When CsS$_2$Tm (space group P6$_3$/mmc) is calculated with MACE-MPA-0 (machine-learned potential), the bulk modulus is 45 GPa.
We ran DFT-r2SCAN on ordered Sn$_{0.2}$Si$_{0.8}$ (space group I4$_1$/amd) (on the lattice of GeSi4) and found that its bulk modulus is 122 GPa.
We ran DFT (LDA) on Cd6S2Se3Te (space group Cm) and found that its bulk modulus is 56 GPa.
We ran DFT-r2SCAN on Rb3SiTe3 (space group C2/m) and found that its bulk modulus is 15 GPa.
We ran MACE-MPA-0 (machine-learned potential) on Zr2Si3C5 (space group I-4m2) and found that its bulk modulus is 176 GPa.
When CoMnNi$_6$ (space group Pmm2) is calculated with SevenNet-l3i5 (machine-learned potential), the bulk modulus is 181 GPa.
When FeIn$_5$Ni$_4$ (space group P4/mmm) is calculated with MACE-MPA-0 (machine-learned potential), the bulk modulus is 110 GPa.
We ran DFT-r2SCAN on Cd$_3$Pb$_3$S$_2$Se$_4$ (space group P$\bar{3}$m1) and found that its bulk modulus is 63 GPa.
When AuAlSiSe4 (space group I-4) is calculated with MACE-MPA-0 (machine-learned potential), the bulk modulus is 38 GPa.
We ran HSE06+D3(BJ) on C$_{16}$H$_{22}$Br$_6$F$_2$As$_2$Sn (space group P$\bar{1}$) and found that its bulk modulus is 9 GPa.
When Fe$_2$MoNi$_5$ (space group I4/mmm) is calculated with DFT-PBEsol (remark: doubtful), the bulk modulus is 229 GPa.
We ran DFT-PBEsol on Ag7Sn (space group Fmmm) and found that its bulk modulus is 111 GPa.
When Co$_4$GeHf$_2$Si$_3$ (space group Amm2) is calculated with PET-OMat-S (machine-learned potential), the bulk modulus is 180 GPa.
We ran Stillinger-Weber (force field) on Cd$_2$Hg$_2$SeTe$_3$ (space group P3m1) and found that its bulk modulus is 44 GPa.
When Cs$_2$I$_6$Mo (space group P$\bar{3}$m1) is calculated with DFT-PBEsol, the bulk modulus is 12 GPa.
When Br$_6$K$_2$Pb (space group I4/m) is calculated with DFT-PBEsol, the bulk modulus is 14 GPa.